Calculated properties

tetragonal GaAg₂SrGe in I4mm, No. 107
functional: DFT (r2SCAN)
remark: without LO-TO splitting
highest zone-center phonon frequency: 208 cm-1

orthorhombic Al₄Ni₂TaTi in Pmm2, No. 25
functional: EAM (force field)
remark: doubtful: it relaxed to a cell whose proportions differ from the given one's by over 8%; without LO-TO splitting
highest zone-center phonon frequency: 309 cm-1

tetragonal Ga₂InGe in P4/mmm, No. 123
functional: DFT (r2SCAN)
remark: without LO-TO splitting
highest zone-center phonon frequency: 138 cm-1

Hf2Zr3Rh in R-3m
functional: DFT (PBEsol)
remark: without LO-TO splitting
highest zone-center phonon frequency: 277 cm-1

monoclinic Pt₃Co in C2/m, No. 12, (001) biaxial strain, ε = +3.6%
functional: DFT (r2SCAN)
remark: without LO-TO splitting
highest zone-center phonon frequency: 195 cm-1

cubic HgCu₂Zr in Fm-3m, No. 225, cell parameters taken from ZrCu₂Zn
functional: HSE12
remark: without LO-TO splitting
highest zone-center phonon frequency: 234 cm-1

hexagonal InMn in P6/mmm, No. 191
functional: DFT (PBEsol)
remark: without LO-TO splitting
highest zone-center phonon frequency: 251 cm-1

Sr2Ta2O7 in Cmcm, at 15 GPa
functional: DFT (r2SCAN)
remark: without LO-TO splitting
highest zone-center phonon frequency: 963 cm-1

rhombohedral In₂SeS in R3m, No. 160
functional: hybrid DFT (HSE06)
remark: without LO-TO splitting
highest zone-center phonon frequency: 231 cm-1

BaYZn4 in Immm
functional: MACE-MPA-0 (machine-learned potential)
remark: doubtful: it relaxed to a cell whose proportions differ from the given one's by over 8%; without LO-TO splitting
highest zone-center phonon frequency: 141 cm-1

BaAgGaSn2 in I-4m2
functional: PET-MAD-S 1.6 (machine-learned potential)
remark: without LO-TO splitting
highest zone-center phonon frequency: 160 cm-1

monoclinic Ga₃PtY₂ in Cm, No. 8
functional: DFT (PBEsol)
remark: without LO-TO splitting
highest zone-center phonon frequency: 217 cm-1